Calculated properties

r2SCAN predicts that fluorine diffusing interstitially in Al<sub>3</sub>Ni<sub>2</sub> in P-3m1, trigonal (at the highest saddle for diffusion in three dimensions, F next to 2 Al, host Ni/Al displaced off the lattice sites) has a shortest fluorine-aluminum distance of 1.76 Å, an off-center displacement of F from the vacancy at the nearest ideal Ni site of 1.30 Å and a shortest F–V_Al distance of 3.6 Å. r2SCAN gives F trapped at a vacancy of Al in AlTa<sub>2</sub>C in P6<sub>3</sub>/mmc, hexagonal (F coordinated by 2 Al and 2 Ta) a shortest fluorine-aluminum distance of 2.04 Å, a shortest fluorine-tantalum distance of 2.25 Å and an off-center displacement of F from the vacancy at the nearest ideal Al site of 1.75 Å.